| Compound | Symmetry | Case | Method | Remark | Result |
|---|---|---|---|---|---|
| wurtzite ZnO | P63mc | N on O's site, neutral, 1 unpaired electron | PBEsol | sensitive to a small gap between the defect's levels | on-site spring constant k_min of nitrogen in the most compliant direction 12.9 eV/Å²; on-site force constant of N along the intermediate principal axis 14.5 eV/Å²; on-site IFC of N (stiffest axis) 14.6 eV/Å² |
| β-Ga2O3 | C2/m | K on Ga's site, charge +2, spin 2, on the Ga site with 4 O at a mean 1.84 Å, about C1 symmetry, nucleus: O with 2 Ga at 1.97 to 1.99 Å and 1 K at 2.23 Å, with the most spin | PBEsol on HSE06 geometries | a lower, rearranged state exists; the ground state is unsure | ¹⁷O Fermi contact term -7.35 MHz; ¹⁷O anisotropic HFCC A_aniso (A∥ = A_iso + 2A_aniso) -25.3 MHz; CQ(¹⁷O) -9.12 MHz; net spin within the atom's Voronoi cell 0.698 electrons |
| rearranged form of amorphous Al2O3 with F, then modified (O replaced by 2 F: 1.8 per nm²) | - | recoil ejection of AlF from the surface, kick along the outward normal to the group AlF as a whole, which has 1 Al-O and 3 Al-F bonds to the surface and whose Al lies 1.46 Å below the highest atom, 1.11 nm² cell at 0 K | PBEsol on r²SCAN geometries | not checked against measurements; a learned potential made the glass | single-point removal energy of neutral AlF with no geometry optimization 11.94 eV |
| polar orthorhombic (Pca21) HfO2 with Gd on 6.25% of the cation sites and compensating vacancies on 1.56% of the O sites | - | (111) film at -2% biaxial strain, one quasi-random Hf30Gd2O63 cell, lowest unconstrained path found for polarization reversal in 32 formula units | r²SCAN+rVV10 | 4f levels left out | volume per cation site (TS) 33.00 Å3; calculated energy band gap (at the transition state) 3.8 eV |
| Zr in place of one Ni atom 2.0 Å below the ferromagnetic Ni(111) surface | - | - | rev-vdW-DF2 | - | Zr height above the topmost atoms of the clean surface -1.81 Å; shift of Zr from its lattice site 0.18 Å; minimum Zr–Ni interatomic distance 2.51 Å; Bader net atomic charge Q(Zr) 1.41 e; change in the slab's magnetic moment -4.1 μB; largest atomic displacement in the host lattice 0.26 Å |
| a 6-layer stack of WSe2 in AbA CaC AbA CaC AbA BcB stacking | - | sites lettered from the bottom, anions in capitals | rev-vdW-DF2 | not checked against measurements; sensitive to the choice of valence shells | interlayer adhesion energy per interface 22.49 meV/Å² |
| ligand-exchange pathway from Ga(C2H5)2F + Zn(C2H5)2 to Ga(C2H5)3 + Zn(C2H5)F in the gas phase | - | - | r²SCAN-D4//ωB97X-D3(BJ) | not checked against measurements | heat of reaction ΔH at 298 K 15.5 kJ mol⁻¹ |
| monoclinic HfO2 with a fluorinated (001) face carrying bridging fluorine at an areal density of 7.6 nm⁻² | - | surface Hf atom (bonded to 4 O and 2 F, and to N of the adsorbate; 1.0 Å below the adsorbate-free surface's top heavy atom) beside intact adsorbed aniline, coverage 0.95 per nm² | PBEsol ΔSCF on r²SCAN+rVV10 geometries | its lab check passed, but had no case like this; one of several forms of this termination; the surface is metastable, as it has a lower form; its calibration, in a metal, may not carry over; less sure for a transition metal in a compound | Hf 4f7/2 binding energy (referenced to the vacuum level of the adsorbate-free surface, calibrated to one measured line) 22.11 eV |
| indium zinc oxide (amorphous, 5 In per 1 Zn) | - | O atom (of a hydroxyl; neighbours In at 2.18 Å (which has 6 O), In at 2.29 Å (6 O), In at 2.56 Å (6 O); H at 0.975 Å; 0.97 Å from the defect) at interstitial H (charge +1; as a hydroxyl; nearest metals Zn at 2.5 Å, In at 2.6 Å, In at 2.7 Å, In at 2.9 Å and In at 3.1 Å) | r2SCAN | such values missed their lab check; a learned potential made the glass | oxygen-17 quadrupolar coupling C_Q -5.77 MHz; quadrupolar asymmetry 0.35 |
| single Y impurity in carbon-doped silicon oxide (SiCOH) with 25% CH2 bridging | - | charge +1, mean over cells | HSE06 on r²SCAN geometries | not checked against measurements; the glass is a bond-switching model; a lower path may be missing | energy barrier to migrate 10 Å from the most stable site 3.32 eV |
| Rh(hfac)(CO)2* → Rh(CF3C(O)CC(CF3)O)(CO)2* + H* step on a rhodium(111) surface precovered with 10.2 silicon atoms per nm² | - | 1.57 nm² cell, hfac: hexafluoroacetylacetonate | RPBE//rev-vdW-DF2 | the barrier may be too high, as the path starts above the reactants' lowest state; the surface itself rearranges | apparent activation energy relative to the gas-phase reactant -0.30 eV |
| gaseous Mo(SiBrF2)Br3 | - | - | ωB97M-V//ωB97X-D3(BJ) | - | spin multiplicity M of the ground electronic state 3 |
| amorphous SiO2 surface with 4.1 OH groups per nm² | - | band of the N-C stretch of CH3 bonded to N (mixed with the C-C stretch of CH3 bonded to C; the lower in wavenumber of 2 such; one mode per cell) at the reacting site before the step (O)2Hf(NEtMe)2* + H2O → (O)2Hf(NEtMe)(OH)* + HNEtMe (earlier: Hf(NEtMe)4 binds at O-H and loses NEtMe as HNEtMe, then the grafted group loses NEtMe as HNEtMe to another O-H), 1.5 nm² cell | r²SCAN+rVV10 | such values missed their lab check in r2SCAN+rVV10; one small patch, and a learned potential made the glass | harmonic wavenumber 1004 cm^-1 |
| amorphous GeS2 | - | reaction S-S + H2O → S-OH + H-S of one molecule with one S-S bond, at one 2.06 Å bond picked for a low transition state, with the attacked S bonded to 1 S and 1 Ge, and the leaving S to 1 S and 1 Ge at an angle of 100° to the bond | PBE0-D3(BJ) on r²SCAN+rVV10 geometries | not checked against measurements; a learned potential made the glass | pre-reactive complex energy relative to the separated reactants (free molecule and empty glass) -0.41 eV |
| aqueous Si–Ge oxidation reaction between H2O2 and the Si(GeH3)(OH)2–GeH3 molecular cluster model of SiGe | - | 2 further explicit waters, etchant at 1 mol/L, multistep oxidation | r²SCAN-D4/SMD//B3LYP-D4 | this method missed its lab check | Gibbs free energy of association of the separated reactants into the reactant complex at 25 °C 12.2 kJ mol⁻¹; ΔG(separated reactants → TS1) for Si-O formation with 2 H transfers at 25 °C 85.8 kJ mol⁻¹; Gibbs free energy of the intermediate (adduct) relative to the separated reactants at 25 °C 50.9 kJ mol⁻¹; relative free energy ΔG of transition state 2 (H transfer accompanying Ge–O formation and rupture of Si–Ge and O–O) at 25 °C with the separated reactants taken as zero 39.6 kJ mol⁻¹; ΔG(separated reactants → product complex) at 25 °C -453.1 kJ mol⁻¹ |
| the reaction Al(N(CH3)2)3* → Al(N(CH3)2)2* + N(CH3)2* on Al/Sc-terminated Al3Sc(111) precovered with 5.4 I per nm² | - | 2.03 nm² cell | RPBE//rev-vdW-DF2 | the surface itself rearranges; the reactant is unbound in this method, so this means little | activation energy from the adsorbed reactant 0.29 eV |
| the aqueous oxidation of the Si-H bond of SiF3-H by ClO⁻ | - | 3 further explicit waters, etchant at 1 mol/L, multistep oxidation | DLPNO-CCSD(T)/CBS//B3LYP-D4 plus ωB97M-V/SMD solvation | this method missed its lab check | ΔG(INT1, adduct) at 25 °C relative to separated reactants -19.9 kJ mol⁻¹; ΔG‡(TS2) with respect to the separated reactants for Si–O bond formation at 25 °C -3.0 kJ mol⁻¹; G_rel of intermediate 2 (adduct, 25 °C, reference: reactants at infinite separation) -1.9 kJ mol⁻¹; Gibbs energy of the third transition state relative to the separated reactants (H-O forms, Si-H breaks and O-Cl breaks, 25 °C) 43.7 kJ/mol; ΔG(separated reactants → product complex) at 25 °C -411.4 kJ mol⁻¹ |
| substrate-free GeO2 film (tetragonal rutile, P42/mnm) with (110) orientation and 6 layers of cations | - | 2×1 cell, bare, doped with 1 Hf for Ge per 36 Å² cell, dopants in the middle layers | one-shot HSE06 on r²SCAN+rVV10 orbitals and geometries | not checked against measurements | solution energy (taking up monoclinic HfO2 and giving off rutile GeO2) 1.447 eV per Hf |
| short-circuited Rh(001)/PbZr0.5Ti0.5O3(001)/Rh(001) capacitor with a tetragonal P4mm film | - | 17 cation planes thick, ending in (Zr,Ti)O2, ordered alloy, fcc Rh strained to fit the film, abrupt single-domain model, planes counted from the interface that the polarization points away from | r²SCAN+rVV10 | not checked against measurements; the electrode is strained by up to 6.0% | out-of-plane polar displacement of cations relative to anions in cation layer 1 0.30 Å; out-of-plane polar displacement of cations relative to anions in cation layer 2 0.41 Å; out-of-plane polar displacement of cations relative to anions in cation layer 3 0.33 Å; out-of-plane polar displacement of cations relative to anions in cation layer 4 0.43 Å; out-of-plane polar displacement of cations relative to anions in cation layer 5 0.33 Å; out-of-plane polar displacement of cations relative to anions in cation layer 6 0.43 Å |
| gaseous SnF4(SMe2) | - | name: (dimethyl sulfide)tetrafluorotin | G0W0@ωB97X-D3(BJ)//ωB97X-D3(BJ) | not checked against measurements | vertical ionization energy from occupied level 2 (counted from the HOMO, degenerate levels as one) 13.1 eV; vertical ionization energy from occupied level 3 (counted from the HOMO, degenerate levels as one) 14.0 eV; vertical ionization energy from occupied level 4 (counted from the HOMO, degenerate levels as one) 14.4 eV; vertical ionization energy from occupied level 5 (counted from the HOMO, degenerate levels as one) 14.5 eV; vertical ionization energy from occupied level 6 (counted from the HOMO, degenerate levels as one) 14.6 eV; vertical ionization energy from occupied level 7 (counted from the HOMO, degenerate levels as one) 15.4 eV |
| O vacancy defect near the interface of an amorphous SiO2 film with a β-Ga2O3(-201) substrate | - | 1.7 Å into the β-Ga2O3 from interface 1, at a site bonded to 3 Ga, Fermi level at the VBM of β-Ga2O3, against O2 molecules | HISS | one site in one model; a nearby site is lower; a lower state of another sort isn't counted; not converged with the cell's size; not checked against measurements | defect formation energy in charge state +2 -3.00 eV |
| the reaction SiH2Cl2* → SiH2Cl* + Cl* on Si-terminated MnP-type RhSi(011) (axes b < a < c) precovered with 4.4 CH2CHCH2 per nm² | - | 1.58 nm² cell | RPBE//rev-vdW-DF2 | the barrier may be too high, as the path starts above the reactants' lowest state; the layer rearranges into a higher form than its reference, and a lower one may exist; the reactant is unbound in this method, so this means little | activation energy from the adsorbed reactant 3.75 eV |
| beryllium telluride | F-43m, no. 216 | in tension along [100], other stresses relaxed | r2SCAN | past the first instability in r2SCAN | separation of the beryllium–tellurium neighbours most extended by the load at 30% applied tensile strain 2.667 Å; separation of the beryllium–tellurium neighbours most extended by the load at 32.5% applied tensile strain 2.691 Å; separation of the beryllium–tellurium neighbours most extended by the load at 35% applied tensile strain 2.717 Å; separation of the beryllium–tellurium neighbours most extended by the load at 37.5% applied tensile strain 2.743 Å; separation of the beryllium–tellurium neighbours most extended by the load at 40% applied tensile strain 2.770 Å; separation of the beryllium–tellurium neighbours most extended by the load at 42.5% applied tensile strain 2.797 Å |
| reaction MoH2Cp2* → MoH2(Cp)* + (Cp)* on Mo(321) precovered with 6.6 CO per nm² | - | 1.67 nm² cell | harmonic transition-state theory on r²SCAN+rVV10//rev-vdW-DF2 | the same calculation in rev-vdW-DF2 missed its lab check on clean surfaces' barriers; the barrier may be too high, as the path starts above the reactants' lowest state; may be too fast, as any rise to the separated fragments isn't counted | log₁₀ of the reaction probability per gas-surface collision at 300 °C, without blocking by the layer 0.0 |